First-principles data

| formula | symmetry | case | method | remark | highest phonon wavenumber at q = 0 (without LO–TO splitting) [cm⁻¹] |
|---|---|---|---|---|---|
| GaAl₃As₃Bi | R3m | - | PET-MAD-S 1.6+D3(BJ) (machine-learned potential) | without LO-TO splitting | 379 |
| GaBP₂ | R3m | - | DFT-PBE | without LO-TO splitting | 711 |
| CaSrSn₂O₆ | P4/mmm | - | DFT-PBEsol | without LO-TO splitting | 810 |
| LuCl₃ | P6₃/m | at the lattice parameters of LaCl₃ | DFT-PBEsol | without LO-TO splitting | 237 |
| Pb₂SnGeF₈ | P4mm | - | rVV10 | without LO-TO splitting | 479 |
| Cu₂In₂Se₃S | C2 | - | SevenNet-l3i5+D3(BJ) (machine-learned potential) | without LO-TO splitting | 297 |
| TaIr3 | Pm-3m | on the lattice of HfIr3 | DFT-PBEsol | without LO-TO splitting | 166 |
| WSeTe | - | freestanding sheet | DFT-PBE | without LO-TO splitting | 270 |
| TaNb | Cmmm | under +1.5% shear between [010] and [001] | DFT-PBEsol | without LO-TO splitting | 168 |
| delta-AuSn | - | under biaxial strain of -1.5% in the (11-20) plane | PET-MAD-S 1.6 (machine-learned potential) | without LO-TO splitting | 171 |
| MgSnCSe | R3m | uniaxial strain ∥ [11-20]: -0.8% | DFT-PBEsol | without LO-TO splitting | 640 |
| Nb₃WO₈ | Cmmm | - | PET-OMat-S (machine-learned potential) | without LO-TO splitting | 690 |